Calculations on Zn_Al–Y_Al in α-alumina [R-3c] (charge-state-specific ground-state geometry) with r2SCAN meta-GGA (remark: not checked against measurements) yield a relaxation volume in charge state +1 with the Fermi level at the valence band maximum of 17.3 Å³ and a trace of the relaxation volume tensor for q = +1, E_F at the CBM of 25.2 Å³. With r2SCAN meta-GGA, we obtain for V_Si–Sn_Si in zinc-blende silicon carbide (in the lowest-energy configuration along its migration path) (remark: not checked against measurements) a relaxation volume in charge state +1 with the Fermi level at the valence band maximum of -1.7 Å³ and a trace of the relaxation volume tensor for q = +1, E_F at the CBM of -2.2 Å³. With HSE06 hybrid DFT, we obtain for Zn_In–Hf_In in bixbyite indium oxide (charge-state-specific ground-state geometry) (remark: not checked against measurements) a relaxation volume of the defect with charge 0 of -5.1 Å³, a lowest (most negative or least positive) strain derivative of the formation energy among defect orientations, (001) biaxial tension, q = 0 of 50 meV/%, a largest (most positive or least negative) strain derivative of the formation energy among defect orientations, (001) biaxial tension, q = 0 of 67 meV/%, a minimum ∂E_form/∂ε over orientations, uniaxial tension along [110] with lateral relaxation, charge state 0 of 14 meV/% and a strain derivative of the defect formation energy for uniaxial stress along [110] (tensile strain positive), charge state 0, maximum over defect orientations of 31 meV/%. Calculations on S_O–Na_Zn in zinc oxide (charge-state-specific ground-state geometry) with DD-r²SCAN (remark: not checked against measurements) yield a relaxation volume in charge state +1 with the Fermi level at the valence band maximum of 17.5 Å³, a trace of the relaxation volume tensor for q = +1, E_F at the CBM of 20.0 Å³, a linear strain dependence of the formation energy under in-plane biaxial tension on (001), defect charge +1, Fermi level pinned at the valence band edge of -130 meV/%, a lowest slope of formation energy vs. tensile strain among defect orientations, uniaxial stress along [100], charge +1, Fermi level at the valence band maximum of -83 meV/% and a formation energy change per unit tensile strain under [100] uniaxial stress, highest value over orientations, q = +1, E_F at the valence band maximum of 34 meV/%. With DD-r²SCAN, we obtain for N_O–Ca_Hf in monoclinic hafnium oxide [P21/c] (charge-state-specific ground-state geometry) (remark: not checked against measurements) a relaxation volume in charge state +1 with the Fermi level at the valence band maximum of 10.6 Å³ and a trace of the relaxation volume tensor for q = +1, E_F at the CBM of 11.9 Å³. With HSEsol, we obtain for Au on Si's site in alpha-quartz SiO2 [P3221] (in its lowest form at each charge) (remark: depends on the cell's size; not checked against measurements) a relaxation volume of the defect with charge 0 of 31.2 Å³. Calculations on the point defect Pt_i in alpha-quartz germanium dioxide (in the lowest-energy configuration along its migration path) with HSE06 hybrid DFT (remark: a rival form or path lies close; not checked against measurements) yield a relaxation volume in charge state +2 with the Fermi level at the valence band maximum of 3.5 Å³ and a trace of the relaxation volume tensor for q = +2, E_F at the CBM of 21.5 Å³. With DD-r²SCAN, we obtain for Mg_C–Be_C in diamond (carbon) (charge-state-specific ground-state geometry) a relaxation volume in charge state -1 with the Fermi level at the valence band maximum of 10.7 Å³, a trace of the relaxation volume tensor for q = -1, E_F at the CBM of 9.8 Å³, a (dE_f/dε_∥)_min over orientations, (001) biaxial strain, tension positive, q = -1, E_F = E_VBM of -609 meV/%, a largest (most positive) strain derivative of the formation energy among defect orientations, (001) biaxial tension, charge state -1, Fermi level at the valence band maximum of -534 meV/%, a lowest slope of formation energy vs. tensile strain among defect orientations, uniaxial stress along [110], charge -1, Fermi level at the valence band maximum of -390 meV/% and a formation energy change per unit tensile strain under [110] uniaxial stress, highest value over orientations, q = -1, E_F at the valence band maximum of -212 meV/%.